ZrTaAl4 [Imma], on the lattice of TiTaAl4 by LDA => average DOS within approximately ±0.4 eV of the Fermi level 0.410 states/eV per atom
hexagonal zinc selenide by PBEsol (remark: doubtful) => mean high-frequency relative permittivity 7.315, long-wavelength index of refraction (isotropic average) 2.705 [experiment: ZnSe (F-43m): refractive index = 2.41 (at 10600 nm); ZnSe (cubic, F-43m): electronic permittivity = 5.9]
W2S3Se, sheet, +1.5% uniaxial strain along a shortest lattice vector by LDA => conduction-band effective mass 0.33 mₑ
Co2Fe2Mn [#69] by MEAM (force field) (remark: doubtful: it relaxed to a cell whose proportions differ from the given one's by over 8%; without LO-TO splitting) => highest phonon wavenumber at q = 0 (without LO–TO splitting) 282 cm-1
In5P4As [R3m], +2.25% shear strain between [0001] and [1-100] by HSE06 => calculated lowest direct bandgap 1.034 eV
CoFe [#65] by PBE => heat of formation -0.01 eV/atom
NbO4Sb [#65] by PBEsol (remark: doubtful) => reciprocal of the direction-averaged inverse hole effective mass 0.962 mₑ
Cd3S4Zn [#6], P1-ordered, unlike-pair fraction 42% by MACE-MPA-0 (machine-learned potential) => energy relative to the ordered Cm structure -2.925 meV atom⁻¹